formula, space group, method, remark, result
monoclinic MnFe6Co2 intermetallic, "C2/m, No. 12", r²SCAN, -, max. atomic moment 3.30 μB; μ_0M_s 2.54 T; magnitude of the spin polarization at the Fermi level 58 %; energy advantage of parallel spin alignment over the best alternative arrangement 54 meV per magnetic atom
Dy2MnPtO6, P21/c, r2SCAN+U, 4f moments left out, max. atomic moment 4.08 μB; μ_0M_s 0.00 T; energy advantage of parallel spin alignment over the best alternative arrangement -21 meV per magnetic atom
MnIrBr6, R-3, r²SCAN, -, max. atomic moment 4.37 μB; μ_0M_s 0.23 T; magnitude of the spin polarization at the Fermi level 86 %; energy advantage of parallel spin alignment over the best alternative arrangement 30 meV per magnetic atom
tetragonal magnesium chromium vanadium oxide (Mg30CrVO32), "P4/mmm, No. 123", r2SCAN+U, the magnetic order is undecided, max. atomic moment 3.17 μB; μ_0M_s 0.02 T; energy advantage of parallel spin alignment over the best alternative arrangement -2 meV per magnetic atom
rhombohedral Yb2(CN2)3, "R-3c, No. 167", r²SCAN, -, max. atomic moment 0.86 μB; μ_0M_s 0.14 T; energy advantage of parallel spin alignment over the best alternative arrangement 4 meV per magnetic atom
monoclinic barium calcium chromium fluoride (BaCaCrF7), "P2_1/c, No. 14", r2SCAN+U, the magnetic order is undecided, max. atomic moment 2.39 μB; μ_0M_s 0.25 T; energy advantage of parallel spin alignment over the best alternative arrangement 0.0 meV per magnetic atom
rhombohedral hafnium nitride (Hf4N3), "R3m, No. 160", r²SCAN, -, max. atomic moment 0.10 μB; μ_0M_s 0.09 T; magnitude of the spin polarization at the Fermi level 69 %
tetragonal thorium cobalt antimonide (Th4Co3Sb8), "P-42m, No. 111", r2SCAN+rVV10, the magnetic order is undecided, max. atomic moment 1.44 μB; μ_0M_s 0.11 T; magnitude of the spin polarization at the Fermi level 19 %; energy advantage of parallel spin alignment over the best alternative arrangement 1 meV per magnetic atom
orthorhombic Ni2Ir intermetallic, "Cmcm, No. 63", r²SCAN, -, max. atomic moment 0.82 μB; μ_0M_s 0.65 T; magnitude of the spin polarization at the Fermi level 39 %; energy advantage of parallel spin alignment over the best alternative arrangement 5 meV per magnetic atom
Fe3Co4, I4/mmm, r²SCAN, -, max. atomic moment 3.06 μB; μ_0M_s 2.36 T; magnitude of the spin polarization at the Fermi level 25 %; energy advantage of parallel spin alignment over the best alternative arrangement 93 meV per magnetic atom
tetragonal thulium tantalum germanide (TmTaGe), "P4/nmm, No. 129", r²SCAN, 4f moments left out, max. atomic moment 0.18 μB; μ_0M_s 0.12 T; magnitude of the spin polarization at the Fermi level 31 %
orthorhombic Y12Cu5In intermetallic, "Immm, No. 71", r²SCAN, -, max. atomic moment 0.03 μB; μ_0M_s 0.02 T; magnitude of the spin polarization at the Fermi level 7 %
tetragonal Fe5Co6Al intermetallic, "I4/mmm, No. 139", r²SCAN, -, max. atomic moment 3.09 μB; μ_0M_s 2.11 T; magnitude of the spin polarization at the Fermi level 50 %; energy advantage of parallel spin alignment over the best alternative arrangement 154 meV per magnetic atom
orthorhombic CeZr2Pb intermetallic, "Cmcm, No. 63", r²SCAN, the magnetic order is undecided, max. atomic moment 1.14 μB; μ_0M_s 0.14 T; magnitude of the spin polarization at the Fermi level 25 %
triclinic magnesium nickel oxide (MgNi3O6), "P-1, No. 2", r²SCAN, -, max. atomic moment 0.83 μB; μ_0M_s 0.00 T; energy advantage of parallel spin alignment over the best alternative arrangement -2 meV per magnetic atom
orthorhombic MgNi2O3(O2), "Cmcm, No. 63", r²SCAN, the magnetic order is undecided, max. atomic moment 1.16 μB; μ_0M_s 0.39 T; magnitude of the spin polarization at the Fermi level 40 %; energy advantage of parallel spin alignment over the best alternative arrangement -2 meV per magnetic atom